crystal & system & method & result \\
\hline
gas-phase ligand exchange IrCp(CO)2 + Al(CH3)3 → Ir(CH3)(CO)2 + Al(CH3)2Cp & - & ωB97X-D3(BJ) & r_Ir–C (new bond in product 1) 2.06 Å; first-product Mayer bond order for the newly created Ir–C bond 0.90; Hirshfeld charge of Ir in the first product 0.12 e; Al–C internuclear separation for the new bond in the second-listed product 2.26 Å; Mayer bond index for the Al-C bond formed in the second product 1.88; Hirshfeld (stockholder) charge on the second product's Al atom 0.50 e \\
reactant complex of the gas-phase ligand exchange Ir(MeCp)(chd) + AlH3 → IrH(chd) + AlH2(MeCp) & singlet; chd: 1,3-cyclohexadiene & ωB97X-D3(BJ) & length of the Ir–C bond that is cleaved in the reaction 2.19 Å; MBO of the Ir–C bond that breaks in the reaction 2.06; length of the Al–H bond that is cleaved in the reaction 1.61 Å; MBO of the Al–H bond that breaks in the reaction 0.94; Ir–H distance (bond formed in the reaction) 3.43 Å; Mayer bond order of the Ir–H bond formed in the reaction 0.00 \\
entrance-channel complex of the gas-phase Ir(CH$_{2}$CHCH$_{2}$)(CO)$_{3}$ + HCOOH → Ir(HCOO)(CO)$_{3}$ + CH$_{3}$CHCH$_{2}$ protolysis & spin-zero state & ωB97X-D3(BJ) & length of the Ir–C bond that is cleaved in the reaction 2.14 Å; MBO of the Ir–C bond that breaks in the reaction 1.79; length of the H–O bond that is cleaved in the reaction 0.99 Å; MBO of the H–O bond that breaks in the reaction 0.91; Ir–O distance (bond formed in the reaction) 3.60 Å; Mayer bond order of the Ir–O bond formed in the reaction 0.00 \\
the reactant complex of the gas-phase ligand exchange Ir(CH2CHCHCH2)Cp + AlH3 → IrH(CH2CHCHCH2) + AlH2Cp & singlet & ωB97X-D3(BJ) & length of the Ir–C bond that is cleaved in the reaction 2.19 Å; MBO of the Ir–C bond that breaks in the reaction 2.20; length of the Al–H bond that is cleaved in the reaction 1.61 Å; MBO of the Al–H bond that breaks in the reaction 0.94; Ir–H distance (bond formed in the reaction) 3.39 Å; Mayer bond order of the Ir–H bond formed in the reaction 0.00 \\
reactant complex of the gas-phase protolysis Ir(EtCp)(cod) + HCl → Ir(cod)Cl + EtCpH & singlet; EtCpH: 1-ethylcyclopentadiene, cod: 1,5-cyclooctadiene & ωB97X-D3(BJ) & length of the Ir–C bond that is cleaved in the reaction 2.19 Å; MBO of the Ir–C bond that breaks in the reaction 1.97; length of the H–Cl bond that is cleaved in the reaction 1.31 Å; MBO of the H–Cl bond that breaks in the reaction 0.87; Ir–Cl distance (bond formed in the reaction) 3.82 Å; Mayer bond order of the Ir–Cl bond formed in the reaction 0.04 \\
intermediate complex in the ligand exchange Ir(CH$_{2}$CHCH$_{2}$)(CO)$_{3}$ + AlH$_{3}$ → IrH(CO)$_{3}$ + AlH$_{2}$(CH$_{2}$CHCH$_{2}$) in the gas phase & singlet, not on the pathway, new bonds present alongside those to be cleaved & ωB97X-D3(BJ) & length of the Ir–C bond that is cleaved in the reaction 2.18 Å; MBO of the Ir–C bond that breaks in the reaction 1.16; length of the Al–H bond that is cleaved in the reaction 1.90 Å; MBO of the Al–H bond that breaks in the reaction 0.22; Ir–H distance (bond formed in the reaction) 1.65 Å; Mayer bond order of the Ir–H bond formed in the reaction 0.60 \\
the transition state of the gas-phase ligand exchange Ir(EtCp)(chd) + AlH3 → IrH(chd) + AlH2(EtCp) & singlet path, step 1 of 2; chd: 1,3-cyclohexadiene & ωB97X-D3(BJ) & length of the Ir–C bond that is cleaved in the reaction 2.18 Å; MBO of the Ir–C bond that breaks in the reaction 1.47; length of the Al–H bond that is cleaved in the reaction 1.60 Å; MBO of the Al–H bond that breaks in the reaction 0.81; Ir–H distance (bond formed in the reaction) 2.39 Å; Mayer bond order of the Ir–H bond formed in the reaction 0.11 \\
product complex of the vapor-phase ligand redistribution Ir(CH$_{2}$CHCH$_{2}$)(CO)$_{3}$ + SiH$_{2}$Cl$_{2}$ → IrCl(CO)$_{3}$ + SiH$_{2}$ClCH$_{2}$CHCH$_{2}$ & spin-zero state & ωB97X-D3(BJ) & length of the Ir–C bond that is cleaved in the reaction 2.14 Å; MBO of the Ir–C bond that breaks in the reaction 1.28; length of the Si–Cl bond that is cleaved in the reaction 3.79 Å; MBO of the Si–Cl bond that breaks in the reaction 0.00; Ir–Cl distance (bond formed in the reaction) 2.38 Å; Mayer bond order of the Ir–Cl bond formed in the reaction 0.71 \\
gas-phase ligand exchange Ir(MeCp)(chd) + AlCl3 → Ir(chd)Cl + Al(MeCp)Cl2 & chd: 1,3-cyclohexadiene & ωB97X-D3(BJ) & first reactant's reacting Ir–C bond length 2.18 Å; Ir-C Mayer BO (reacting bond, reactant 1) 2.12; first reactant's Hirshfeld charge on iridium 0.15 e; Al–Cl bond length (reacting bond, second reactant) 2.07 Å; MBO(Al–Cl) for the reacting bond in the second reactant 1.27; Hirshfeld charge on Al in the second reactant 0.54 e \\
gaseous IrMe⁺ & quartet, cation of: methyliridium & ωB97X-D3(BJ) & Ir–C distance 1.993 Å \\
transition state of the gas-phase silylation Ir(MeCp)(cod) + SiH4 → Ir(SiH3)(cod) + MeCpH & singlet path, step 1 of 2; MeCpH: 1-methylcyclopentadiene, cod: 1,5-cyclooctadiene & ωB97X-D3(BJ) & length of the Ir–C bond that is cleaved in the reaction 2.18 Å; MBO of the Ir–C bond that breaks in the reaction 1.59; length of the H–Si bond that is cleaved in the reaction 1.50 Å; MBO of the H–Si bond that breaks in the reaction 0.82; Ir–Si distance (bond formed in the reaction) 2.98 Å; Mayer bond order of the Ir–Si bond formed in the reaction 0.19 \\